Calculations on sulfur at the tellurium position (S$_\text{Te}$) in tetragonal RbGdTe$_4$ (P4/nbm, no. 125) (1 of 16 replaced) with DFT (PBEsol) yield a cell length a of 6.702 angstrom, a cell length c of 9.067 angstrom, an avg. dopant–NN distance (3 neighbors) of 2.721 angstrom and a change in cell volume per atom of -1.829 %. Calculations on germanium at the silicon position (Ge$_\text{Si}$) (site 5 of 5) in orthorhombic SnSi$_7$C$_8$ (Pmm2, no. 25) (doped with 14.3% germanium) with hybrid DFT (HSE06) yield a cell length a of 3.150 angstrom, a lattice constant b of 6.308 angstrom, a cell length c of 8.931 angstrom, an avg. dopant–NN distance (4 neighbors) of 1.973 angstrom and a change in cell volume per atom of 1.749 %. With DFT (r2SCAN), we obtain for lead at the germanium position (Pb$_\text{Ge}$) (next to 6 Te) in monoclinic Sn$_2$Ge$_4$SeTe$_5$ (Pm, no. 6) (1 of 8 replaced) a cell length a of 4.571 angstrom, a lattice constant b of 4.248 angstrom, a cell length c of 18.80 angstrom, an avg. dopant–NN distance (6 neighbors) of 3.185 angstrom and a change in cell volume per atom of 2.409 %. With DFT (r2SCAN), we obtain for Bi substituting for Cu in CuPN2 (I-42d) (1 in 8) a cell length a of 4.608 angstrom, a cell length c of 7.639 angstrom, an avg. dopant–NN distance (4 neighbors) of 2.363 angstrom and a change in cell volume per atom of 6.295 %. Calculations on gold at the manganese position (Au$_\text{Mn}$) in cubic MnAl (Pm$\bar{3}$m, no. 221) (1 of 16 replaced) with DFT (r2SCAN) yield a cell length a of 3.041 angstrom, an avg. dopant–NN distance (8 neighbors) of 2.672 angstrom and a change in cell volume per atom of 0.961 %. Calculations on zinc at the aluminum position (Zn$_\text{Al}$) (next to 3 Al, 1 Hf and 12 Mn) in trigonal HfMn$_8$Al$_3$ (P3m1, no. 156) (1 of 9 replaced) with DFT (r2SCAN) (remark: doubtful: the cells may be in different spin or electronic states, so their differences needn't come from the stated change) yield a cell length a of 5.047 angstrom, a cell length c of 7.892 angstrom, an avg. dopant–NN distance (16 neighbors) of 2.985 angstrom and a change in cell volume per atom of 4.128 %. Calculations on germanium at the gallium position (Ge$_\text{Ga}$) in β-GaS (1 of 16 replaced) with r²SCAN+D3(BJ) yield a cell length a of 3.590 angstrom, a cell length c of 15.50 angstrom, an avg. dopant–NN distance (4 neighbors) of 2.422 angstrom and a change in cell volume per atom of 0.524 %. Calculations on rhombohedral Au$_4$AgZn$_2$Al (R$\bar{3}$m, no. 166) with DFT (r2SCAN) yield a cell length a of 4.488 angstrom and a cell length c of 22.37 angstrom. Calculations on Sn substituting for Mn in L12 MnNi3 (Pm-3m) (25% Sn) with DFT (r2SCAN) yield a cell length a of 3.587 angstrom, an avg. dopant–NN distance (12 neighbors) of 2.579 angstrom and a change in cell volume per atom of 3.287 %. With r²SCAN+D3(BJ), we obtain for In3Ga5Se8 (P3m1) a cell length a of 3.848 angstrom and a cell length c of 32.87 angstrom. With DFT (r2SCAN), we obtain for Ba6NO3F2 (C2/m) a cell length a of 6.824 angstrom, a lattice constant b of 11.85 angstrom and a cell length c of 6.853 angstrom. With DFT (r2SCAN), we obtain for LaAu2ZnGa (I-4m2) a cell length a of 4.351 angstrom, a cell length c of 11.10 angstrom, a mass density of 10.56 g/cc, an average nearest-neighbor distance of 2.745 angstrom and a closest atom–atom distance of 2.590 angstrom. Calculations on monoclinic Co$_4$Ni$_8$Cu (C2/m, no. 12) with DFT (r2SCAN) yield a cell length a of 7.664 angstrom, a lattice constant b of 3.543 angstrom, a cell length c of 10.24 angstrom, a mass density of 9.186 g/cc, an average nearest-neighbor distance of 2.437 angstrom and a cell angle beta (conventional cell) of 92.27 degrees. With DFT (PBEsol), we obtain for orthorhombic Fe$_3$Al (Immm, no. 71) a cell length a of 4.004 angstrom, a lattice constant b of 4.005 angstrom, a cell length c of 5.657 angstrom, a mass density of 7.121 g/cc, an average nearest-neighbor distance of 2.451 angstrom and an average distance from Fe to its 8 nearest neighbors of 2.451 angstrom. When Fe3Al (DO3, Fm-3m) is measured, the density is 6720 kg/m³ (nominal Fe3Al, alloy listed with about 2.5 wt% Cr and 1 wt% Nb). Calculations on sulfur at the oxygen position (S$_\text{O}$) in tetragonal Ba$_2$OTe (P4/nmm, no. 129) (1 of 8 replaced) with DFT (r2SCAN) yield a cell length a of 5.123 angstrom, a cell length c of 10.19 angstrom, an avg. dopant–NN distance (5 neighbors) of 2.933 angstrom and a change in cell volume per atom of 3.422 %. With DFT (PBEsol), we obtain for AgCa₂N (Cmcm) a cell length a of 3.529 angstrom, a lattice constant b of 18.24 angstrom, a cell length c of 4.876 angstrom, a mass density of 4.276 g/cc, an average nearest-neighbor distance of 2.485 angstrom and a closest atom–atom distance of 2.369 angstrom. With DFT (r2SCAN), we obtain for hexagonal Zr$_6$CuBi$_2$ (P$\bar{6}$2m, no. 189) a cell length a of 7.822 angstrom and a cell length c of 3.813 angstrom. With HSE06+D3, we obtain for orthorhombic InAlS$_3$ (Cmc2$_1$, no. 36) a cell length a of 3.754 angstrom, a lattice constant b of 19.55 angstrom, a cell length c of 6.127 angstrom, a mass density of 3.515 g/cc, an average nearest-neighbor distance of 2.306 angstrom and an average layer spacing d$_{avg}$ of 9.774 angstrom. Calculations on silver at the platinum position (Ag$_\text{Pt}$) in rhombohedral Mg$_4$PtSi$_2$ (R$\bar{3}$m, no. 166) (1 of 4 replaced) with DFT (r2SCAN) yield a cell length a of 4.407 angstrom, a cell length c of 25.34 angstrom, an avg. dopant–NN distance (2 neighbors) of 2.422 angstrom and a change in cell volume per atom of 0.782 %. With DFT (r2SCAN), we obtain for gallium at the zirconium position (Ga$_\text{Zr}$) in AlB2-type ZrB$_2$ (1 of 8 replaced) a cell length a of 3.135 angstrom, a cell length c of 3.590 angstrom, an avg. dopant–NN distance (12 neighbors) of 2.556 angstrom and a change in cell volume per atom of -0.946 %. Calculations on Se substituting for S in 1T-NbS2 (P-3m1) (1 in 18) with r²SCAN+D3(BJ) yield a cell length a of 3.377 angstrom, a cell length c of 5.905 angstrom, an avg. dopant–NN distance (3 neighbors) of 2.598 angstrom and a change in cell volume per atom of 0.891 %. With DFT (r2SCAN), we obtain for orthorhombic HfTi$_2$C (Cmmm, no. 65) a cell length a of 4.616 angstrom, a lattice constant b of 8.762 angstrom, a cell length c of 3.088 angstrom, a mass density of 7.611 g/cc, an average nearest-neighbor distance of 2.147 angstrom and a closest atom–atom distance of 2.093 angstrom. Calculations on Ti substituting for Lu in La2YLuO6 (P21/c) (1 in 4) with DFT (r2SCAN) yield a cell length a of 5.824 angstrom, a lattice constant b of 6.017 angstrom, a cell length c of 10.18 angstrom, an avg. dopant–NN distance (6 neighbors) of 2.099 angstrom and a change in cell volume per atom of -1.790 %. Calculations on Ta2NbWSi8 (P2/m) with DFT (r2SCAN) yield a cell length a of 6.536 angstrom, a lattice constant b of 3.244 angstrom and a cell length c of 8.698 angstrom. With DFT (r2SCAN), we obtain for antimony at the germanium position (Sb$_\text{Ge}$) (next to 4 Ir and 2 Pt) in monoclinic Ir$_3$PtGe$_4$ (Pm, no. 6) (1 of 16 replaced) a cell length a of 5.589 angstrom, a lattice constant b of 3.626 angstrom, a cell length c of 6.312 angstrom, an avg. dopant–NN distance (6 neighbors) of 2.642 angstrom and a change in cell volume per atom of 1.424 %. With DFT (r2SCAN), we obtain for iron at the copper position (Fe$_\text{Cu}$) in rhombohedral BaNiCu$_2$ (R$\bar{3}$m, no. 166) (1 of 16 replaced) a cell length a of 4.178 angstrom, a cell length c of 16.40 angstrom, an avg. dopant–NN distance (6 neighbors) of 2.453 angstrom and a change in cell volume per atom of 0.383 %. Calculations on gallium at the platinum position (Ga$_\text{Pt}$) (site 1 of 3) in monoclinic PtPdSi (Pm, no. 6) (1 of 12 replaced) with DFT (r2SCAN) yield a cell length a of 6.459 angstrom, a lattice constant b of 3.487 angstrom, a cell length c of 6.596 angstrom, an avg. dopant–NN distance (4 neighbors) of 2.562 angstrom and a change in cell volume per atom of 0.344 %. Calculations on tetragonal Sr$_8$AuP$_5$ (I$\bar{4}$, no. 82) with DFT (r2SCAN) yield a cell length a of 9.347 angstrom and a cell length c of 9.250 angstrom. With DFT (r2SCAN), we obtain for Zn substituting for Ag (site 1 of 7) in Au3Ag7In2 (P3m1) (1 in 28) a cell length a of 2.995 angstrom, a cell length c of 28.31 angstrom, an avg. dopant–NN distance (12 neighbors) of 2.965 angstrom and a change in cell volume per atom of -0.161 %. With DFT (r2SCAN), we obtain for silver at the mercury position (Ag$_\text{Hg}$) in velikite (Cu$_2$HgSnS$_4$) (1 of 4 replaced) a cell length a of 5.562 angstrom, a cell length c of 10.95 angstrom, an avg. dopant–NN distance (4 neighbors) of 2.518 angstrom and a change in cell volume per atom of -0.836 %. Calculations on tetragonal ScTe (P4/nmm, no. 129) with DFT (r2SCAN) yield a cell length a of 4.028 angstrom, a cell length c of 6.301 angstrom, a mass density of 5.606 g/cc, an average nearest-neighbor distance of 2.914 angstrom and a closest atom–atom distance of 2.914 angstrom. Experiment gives ScTe (hexagonal, P63/mmc) a density of 5.65 g/cm³ (298 K). Calculations on Si substituting for Ga (13-fold site) in VCo2Ga3 (P4/mmm) (1 in 12) with DFT (r2SCAN) yield a cell length a of 2.811 angstrom, a cell length c of 9.321 angstrom, an avg. dopant–NN distance (13 neighbors) of 2.622 angstrom and a change in cell volume per atom of -0.008 %.